Sc$_2$Se$_2$Te, nanosheet, under an in-plane biaxial strain of +1.2% by DFT (r2SCAN) => lowest zone-center optical phonon frequency (negative if imaginary) 58.35 cm-1
ordered Mg$_{0.5}$Zn$_{0.5}$O (P-4m2), shear strain of +3.6% between the [110] and [001] directions by DFT (PBEsol) => lowest zone-center optical phonon frequency (negative if imaginary) 111.1 cm-1